Task: estimate the r²SCAN result for Nb5P6 (P63/mcm, #193).
Answer: volume per atom 17.0 Å³/atom

Task: estimate the PBE result for NbTiHfN3 (P3m1, #156).
Answer: volume per atom 10.7 Å³/atom

Task: estimate the MACE-MPA-0 (machine-learned potential) result for AlScN2 (R-3m, #166) (biaxially strained by +2.4% in the (10-10) plane).
Answer: volume per atom 10.4 Å³/atom

Q: What does rVV10 give for Ge2ScInS5 (P3m1, #156)?
A: The volume per atom is 22.5 Å³/atom.